First-principles data

Within PBEsol (partly with r2SCAN force constants) + T-matrix and Boltzmann transport, a sulfur-on-oxygen substitution in corundum-type gallium oxide (neutral, defect concentration 1 × 10²⁰ cm⁻³) (remark: the same calculation in r2SCAN missed its lab check) is found to have an average phonon-defect scattering rate at 1.5 THz due to force-constant changes only of 1.2 ns⁻¹, an average phonon-defect scattering rate at 2 THz due to force-constant changes only of 4.7 ns⁻¹, an average phonon-defect scattering rate at 3 THz due to force-constant changes only of 90 ns⁻¹, an average phonon-defect scattering rate at 4 THz due to force-constant changes only of 74 ns⁻¹, an average phonon-defect scattering rate at 6 THz due to force-constant changes only of 73 ns⁻¹ and an average phonon-defect scattering rate at 8 THz due to force-constant changes only of 120 ns⁻¹.